crystal; symmetry; case; method; remark; result
amorphous InGaZnO4; -; "Zn atom (neighbours O at 1.92, 2.00 and 2.01 Å; H at 1.75 Å; nearest metal In at 2.96 Å; 1.75 Å from the defect) at interstitial H (charge -1; as H on metal; nearest metals Zn at 1.7 Å, In at 2.1 Å, Zn at 2.9 Å, Ga at 3.0 Å and In at 3.2 Å)"; HSE06 on r²SCAN geometries; "such values missed their lab check; a learned potential made the glass; usually not the lowest form at this charge; includes a lasting rearrangement of the glass; the sign means little, as η is near 1"; "⁶⁷Zn quadrupole coupling constant (C_Q) -28.0 MHz; asymmetry parameter of the nuclear quadrupole interaction 0.98"
removal of SH from gaseous PCl2(SH) to leave PCl2; -; -; CCSD(T)//ωB97X-D3(BJ); not checked against measurements; bond dissociation energy D_0 2.61 eV
Co(0001) with adsorbed CH3CHC; -; -; r²SCAN+rVV10//rev-vdW-DF2; the same calculation in rev-vdW-DF2 missed its lab check; E_form using CH4 gas and H2 gas as references 3.01 eV
amorphous In2O3; -; "In atom (neighbours O at 2.02, 2.10, 2.14 and 2.22 Å; H at 1.82 Å; nearest metal In at 3.23 Å; 1.82 Å from the defect) at interstitial H (charge -1; as H on metal; nearest metals In at 1.8 Å, In at 1.9 Å, In at 3.2 Å, In at 3.3 Å and In at 3.4 Å)"; DFT-r2SCAN; "such values missed their lab check, which had only other elements; a learned potential made the glass; usually not the lowest form at this charge; includes a lasting rearrangement of the glass"; "¹¹⁵In quadrupole coupling C_Q (eQV_zz/h) 281 MHz; asymmetry parameter of the nuclear quadrupole interaction 0.30"
gaseous dmae; -; name: 2-dimethylaminoethoxyl radical; ωB97X-D3(BJ); -; zero-point vibrational energy (ZPVE) 3.845 eV
amorphous SiOCN containing 11 atomic percent hydrogen (modeled as Si40O40N18C10H14); -; one HF molecule; transition-state theory on PBE0-D3(BJ) on r²SCAN+rVV10 geometries; "not checked against measurements; the glass is a bond-switching model; may hold only below about 10^0 Pa; for the intact gas, which may also react with the glass; uncertain by an order of magnitude or more; a real film may be far more permeable; in some cells one of the path's saddles is unconfirmed, so the barrier may be too low, or the gas only turns or shifts at the saddle"; log10 P (P in mol m⁻¹ s⁻¹ Pa⁻¹, dilute gas, 25 °C, median of 5 cells) -12.4
reaction TiNF* + H* → TiN* + HF* on N/Ti-terminated TiN(100); -; -; optB88-vdW//rev-vdW-DF2; "the same calculation in rev-vdW-DF2 missed its lab check; freeing the products takes more than this barrier; a reactant or product has no intact minimum"; transition-state energy relative to the separately adsorbed reactants 2.04 eV
monolayer SnSe (SnS type); -; biaxial strain of -4%, optimized from a polar starting geometry; DFT-r2SCAN; not checked against measurements; "2D stress σ along the armchair direction (σ > 0 for tension) -1.48 N/m; σ_2D along the zigzag direction (tensile > 0) -2.50 N/m"
amorphous Si44N62H26 (a model of SiN:H at 20 at.% H concentration); -; one CH4 molecule, most favorable site in one cell, center to nearest glass atom 2.1 Å before insertion, shortest contact after insertion 1.76 Å for H–H; r²SCAN+rVV10; "not checked against measurements; the glass is a bond-switching model"; "solution energy (relative to the free gas, negative if bound) 0.29 eV; vibrational zero-point contribution to the solution energy E_sol 0.10 eV"
gaseous BMe2(NHtBu); -; name: (tert-butylamino)dimethylborane; ωB97M-V//ωB97X-D3(BJ); -; "N 2p character of the vertically ionized orbital 66 %; C 2p character of the vertically ionized orbital 16 %; B 2p character of the vertically ionized orbital 10 %; H 1s character of the vertically ionized orbital 6 %; hole-orbital RMS radius (vertical ionisation) 1.6 Å"
gaseous MoCl3(NEt2); -; name: trichloro(diethylamido)molybdenum; PBE0-D3(BJ)//ωB97X-D3(BJ); not checked against measurements; "vertical ionization energy 7.72 eV; ionization energy (adiabatic) 7.32 eV; electron affinity at the fixed neutral geometry 1.24 eV; adiabatic electron affinity 2.03 eV; anion VDE 2.94 eV"
OH/H-terminated Ge(100)-(2×1) (one of each per dimer, all OH on the same side of the dimer row); -; "band of the antisymmetric C-H stretch of CH3 bonded to N (the lower in wavenumber of 2 such; 9 modes per cell) at the reacting site after the step O-H* + Hf(NMe2)4 → O-Hf(NMe2)3* + HNMe2, cell area 1.3 nm²"; r²SCAN+rVV10; the product may have lower forms; "ω_harm (lowest mode of the band) 2970 cm^-1; highest harmonic normal-mode frequency within the band 3019 cm^-1"
bare W(110); -; etch step Cl2(g) → 2 Cl (each on 3 W) (Cl2 breaking its Cl-Cl bond), 1.13 nm² cell; r²SCAN+rVV10; "not checked against measurements; no saddle was found"; activation barrier relative to the initial state 0.00 eV
clean platinum (111) surface; -; "reaction MoO2Cl2 → MoO2Cl* + Cl* at a full inhibitor layer of acetylacetone (enol) (bound by Hacac → C5H7O2* + ½ H2; 2.4 per nm²), less one molecule per cell,, 1.67 nm² supercell"; r²SCAN+rVV10; not checked against measurements; "ETS relative to the separated reactants -1.85 eV; surface reaction barrier starting from the adsorbed state 0.09 eV; shift of the transition-state energy by the inhibitor, inhibited less uninhibited surface, each at its best site -0.25 eV; E(adsorbed products) − E(separated reactants) -1.92 eV"
4H-silicon carbide; P6_3mc; Nb_Si defect, 4H polytype, charge +1, on the Si site with 4 C at 1.88 to 1.89 Å, atom: C with 4 Si at 1.90 to 1.93 Å, 3.0 Å from the defect; DFT-r2SCAN; -; "net Bader charge on C in the ground state -2.72 e; change in C Bader charge relative to the perfect crystal 0.01 e"
beta-Ga2O3; C2/m; Te on O's site, on the O site with 3 Ga neighbours at a mean 1.91 Å, net spin 1 μB at charge +5 and 0 μB at charge +4; DD-r²SCAN; "it has rearranged away from the named sites; one charge is never the lowest (negative U); the same atoms are lower as another defect; an unsure charge correction; such values missed their lab check"; "structural relaxation energy of the q = +5 state from the atomic positions of the q = +4 state 1.37 eV; Huang-Rhys parameter for charge state +5, from the relaxed geometry of charge state +4 53; effective vibrational quantum ħΩ at charge +5 along the generalized coordinate Q between charge states +5 and +4 22 meV; structural relaxation energy of the q = +4 state from the atomic positions of the q = +5 state 1.40 eV; Huang-Rhys parameter for charge state +4, from the relaxed geometry of charge state +5 59; effective vibrational quantum ħΩ at charge +4 along the generalized coordinate Q between charge states +5 and +4 20 meV"
the gas-phase dissociative electron attachment e⁻ + RuH2(CO)3 → RuH(CO)3 + H⁻; -; -; ωB97M-V//ωB97X-D3(BJ); not checked against measurements; thermochemical threshold at 0 K 2.11 eV
hafnon (hafnium orthosilicate); -; nearest-neighbor V_O–V_Hf pair, charge -3, spin 1/2, about Cs symmetry, nucleus: O with 1 Si at 1.58 Å and 1 Hf at 1.97 Å, 3.5 Å from the atom with the most spin, mean of 2 alike; r²SCAN on HSE06 geometries; in a test radical the isotropic part was over 25% off the all-electron value; "Fermi contact hyperfine coupling a_iso of ¹⁷O -4.17 MHz; b(¹⁷O) in A∥ = a + 2b -1.51 MHz"
gas-phase dissociation HfF2(NMe2)⁺ → HfF2 + NMe2⁺; -; -; ωB97M-V//ωB97X-D3(BJ); "not checked against measurements; the spin-orbit correction may lower a closed shell slightly too much; a ground state's spin is unsure; the ion is taken intact, though it has a lower isomer"; E_diss at 0 K 5.81 eV
removal of GeH3 from gaseous GeH(GeH3) to leave GeH; -; -; B2GP-PLYP-D3(BJ)//ωB97X-D3(BJ); not checked against measurements; bond dissociation energy D_0 2.37 eV
oxygen vacancy near the a-SiO2/a-InGaZnO4 interface (model 2); -; 3.4 Å into the amorphous InGaZnO4 from interface 2, total charge +1, reaction: H in the O vacancy → the vacancy + H on a nearby anion; DFT-r2SCAN; "one path at one site in one model; an end point may not be fully relaxed; not checked against measurements"; "activation energy of the forward reaction 1.28 eV; activation energy of the reverse reaction 1.13 eV; energy of the final state relative to the initial state 0.16 eV"
ZnNi3B2; C2/m; r2SCAN-optimized geometry with lattice parameters b < c < a; r²SCAN + Boltzmann transport with a constant mean free path; "this method missed its lab check; the bands' parts of the mean Hall coefficient nearly cancel, so unequal scattering could change even its sign"; 295 K ordinary Hall coeff. (low field, avg. over directions, − for electrons, + for holes) 0.215 ×10⁻¹⁰ m³/C
silver in place of an ruthenium atom in amorphous Ru70Ta30; -; site average; RPBE on r²SCAN geometries; "not checked against measurements; a learned potential made the glass"; substitution energy relative to bulk Ag and bulk Ru 1.51 eV
gaseous CH3CHNCHNHCH(CH3)2; -; -; ωB97M-V//ωB97X-D3(BJ); not checked against measurements; ionization energy (adiabatic) 5.47 eV